r²SCAN+rVV10 run on Mg8Sn3Se14 (P2/c), interstitial Ag (remark: in a cell of 50 atoms, may include the filling of a band) finished: binding energy Eb of one inserted Ag atom = 0.07 eV
r²SCAN+rVV10 run on MgIn2Te4 (magnesium indium telluride) (I-4), Ag_{i} (remark: in a cell of 14 atoms, may include the filling of a band) finished: binding energy Eb of one inserted Ag atom = -1.01 eV
r²SCAN+rVV10 run on MgHfTe3 (R-3), Ag_{i} (remark: may include the filling of a band) finished: binding energy Eb of one inserted Ag atom = -0.72 eV
r²SCAN+rVV10 run on Mg10Cd4SnTe16 (Imm2), Ag_{i} (remark: may include the filling of a band) finished: binding energy Eb of one inserted Ag atom = -0.02 eV
r²SCAN+rVV10 run on PbCdZn4BeIn8Se20 (I-4), Ag_{i} finished: binding energy Eb of one inserted Ag atom = 0.08 eV, volume occupied by a single inserted Ag atom = 33.6 Å3, ΔM_tot of the cell on adding one Ag atom = 0.99 μ_B
r²SCAN+rVV10 run on Cd30SnSe22S10 (Cm), Ag_{i} (remark: may include the filling of a band) finished: binding energy Eb of one inserted Ag atom = 0.11 eV
r²SCAN+rVV10 run on Cd3ZnSe4 (P-43m), interstitial Ag (remark: may include the filling of a band) finished: binding energy Eb of one inserted Ag atom = -1.86 eV
r²SCAN+rVV10 run on CdIn6SnTe8Se4 (P1), interstitial Ag (remark: may include the filling of a band) finished: binding energy Eb of one inserted Ag atom = 0.01 eV
r²SCAN+rVV10 run on Mg30SnSe32 (Amm2), Ag_{i} (remark: may include the filling of a band) finished: binding energy Eb of one inserted Ag atom = 0.22 eV
r²SCAN+rVV10 run on CdIn2Sn2Se2S6 (Imm2), interstitial Ag (remark: may include the filling of a band) finished: binding energy Eb of one inserted Ag atom = -0.07 eV
r²SCAN+rVV10 run on HgCd2Se2S (Cmc2_1), Ag_{i} (remark: may include the filling of a band) finished: binding energy Eb of one inserted Ag atom = -1.46 eV
r2SCAN run on Tl2Ba21F48 (Cmmm), Ag_{i} finished: binding energy Eb of one inserted Ag atom = 0.28 eV, volume occupied by a single inserted Ag atom = -1.1 Å3, ΔM_tot of the cell on adding one Ag atom = 1 μ_B
r²SCAN+rVV10 run on Li8Cd4InSn2SbTe16 (P-4m2), Ag_{i} (remark: may include the filling of a band) finished: binding energy Eb of one inserted Ag atom = -0.03 eV
r2SCAN run on TaReO6 (P2_1), Ag_{i} (remark: may include the filling of a band) finished: binding energy Eb of one inserted Ag atom = -0.06 eV
r²SCAN+rVV10 run on Cd9Te7Se2 (P-4m2), Ag_{i} (remark: may include the filling of a band) finished: binding energy Eb of one inserted Ag atom = -0.41 eV
r²SCAN+rVV10 run on Mg2GeTe4 (I-4), interstitial Ag (remark: may include the filling of a band) finished: binding energy Eb of one inserted Ag atom = -0.56 eV